Calculated properties

1. In2Cu2Pd2TiZr (space group P-4m2), Ge atom occupying an In lattice site (14-fold site), 1 in 8: DFT-PBEsol substitution energy 0.04 eV
2. Cd3AsI3 (space group Pm), Al atom occupying a Cd lattice site (site 3 of 3), 1 in 12: r2SCAN+SOC (remark: doubtful: it includes the strain energy of another functional's geometry) substitution energy 0.93 eV
3. Sc6SbAs3S2 (space group P-1), Y atom occupying a Sc lattice site (next to 3 As, 2 S and 1 Sb), 1 in 18: PET-OMAD-S (machine-learned potential) substitution energy -0.24 eV
4. Nb, substitutional Pd, 1 in 32: optPBE-vdW substitution energy -0.69 eV
5. Sc5Ge2Te2 (space group Cmce), Sn atom occupying a Ge lattice site, 1 in 8: PET-OMat-S (machine-learned potential) substitution energy 0.63 eV
6. AsS (space group P212121), O atom occupying a S lattice site (site 1 of 2), 1 in 16: DFT (LDA) (remark: doubtful: it includes the strain energy of another functional's geometry) substitution energy -1.29 eV
7. MgAgAs-type PtTiGe, Sc atom occupying a Pt lattice site, 1 in 8: DFT-r2SCAN substitution energy 5.21 eV
8. black ZnP2, Au atom occupying a P lattice site (site 4 of 4), 1 in 16: DFT-r2SCAN substitution energy 1.67 eV
9. In4PAs2Sb (space group P-4m2), C atom occupying a P lattice site, 1 in 4: PET-OMAD-S (machine-learned potential) substitution energy 3.07 eV
10. AgNCO (space group P21/m), B substituting for N, 1 in 12: optB88-vdW (remark: doubtful: it includes the strain energy of another functional's geometry) substitution energy 2.33 eV
11. PbCd3S4 (space group Cm), Se substituting for S (next to 3 Cd), 1 in 16: SevenNet-l3i5 (machine-learned potential) substitution energy 0.09 eV
12. AgCoRu6 (space group P4/mmm), Au atom occupying an Ag lattice site, 1 in 4: mBEEF (remark: doubtful: it includes the strain energy of another functional's geometry) substitution energy -1.03 eV